| Compound | System | Method | Remark | Si 2p3/2 core ionization energy (relative to the vacuum level of the surface with no adsorbate, calibrated using one experimental peak) [eV] | XPS chemical shift of Si 2p3/2 from the substrate component [eV] | Initial-state contribution to the Si 2p3/2 core-level shift relative to the substrate peak [eV] | Screening component of the substrate-referenced silicon 2p3/2 binding-energy shift [eV] |
|---|---|---|---|---|---|---|---|
| Si(100)-(2×1), with one H on each dimer atom | surface Si atom (bonded to 3 Si, and to Hf of the adsorbate; level with the adsorbate-free surface's top heavy atom) beside the adsorbed product of the step Si-H* + HfBr4 → Si-HfBr3* + HBr, coverage 0.85 per nm² | r2SCAN ΔSCF on r2SCAN+rVV10 geometries | its lab check passed, but had no case like this; the product may have lower forms | 103.63 | -0.22 | -0.27 | 0.05 |